GGA-PBE gives pyrophanite (MnTiO3) (space group R-3) a largest spin moment on one atom of 4.664 μB. Experiment gives it an ordered moment of 4.6 μB (for Mn, neutron diffraction).